First-principles data

formula; symmetry; system; functional; remark; total energy with respect to the ferromagnetically initialized calculation [meV per Cr atom]
layered LiCrO2; R-3m; spins alternating (10-11) planes; DFT-r2SCAN; doubtful: it includes the strain energy of another functional's geometry; -45.90
CrPtF6; P-1; no spin; DFT-HSE06; doubtful: it includes the strain energy of another functional's geometry; 2375
LaCrCl₂F₄; I4/mmm; AFM stacking of FM (101) layers; PBEsol+U; doubtful: it includes the strain energy of another functional's geometry; -1.28
Sr₂Cr₂O₅; Pmmm; spin polarisation off; optB86b-vdW; doubtful: it includes the strain energy of another functional's geometry; 204.7
CrIn₂Se₂S₂; Imma; spin polarisation off; DFT (LDA); doubtful: it includes the strain energy of another functional's geometry; 734.5
double perovskite Sr₂CrTaO₆; -; spin polarisation off; DFT-PBEsol; -; 993.5
NaCrHfTe₄; Cm; AFM stacking of FM (110) layers; r2SCAN+rVV10; doubtful: it includes the strain energy of another functional's geometry; 24.54
CsK₂Cr₃Te₆; C2/m; spin polarisation off; optPBE-vdW; doubtful: it includes the strain energy of another functional's geometry; 1299
CrZn₃Se₄; P-43m; spin polarisation off; r2SCAN-L; doubtful: it includes the strain energy of another functional's geometry; 1898
β-CrPO₄; Cmcm; AFM stacking of FM (110) layers; WC; doubtful: it includes the strain energy of another functional's geometry; -5.62
SrCrF4; I4/mcm; spins alternating (101) planes; LAK; doubtful: it includes the strain energy of another functional's geometry; 1.86
Hf₃Cr₂In₃; Immm; spin polarisation off; optB88-vdW; doubtful: it includes the strain energy of another functional's geometry; 100.8
CrAl₄; I4/m; AFM stacking of FM (110) layers; vdW-DF-cx; doubtful: it includes the strain energy of another functional's geometry; 15.89
BaSrCrNbO6; F-43m; no spin; DFT-r2SCAN; -; 2134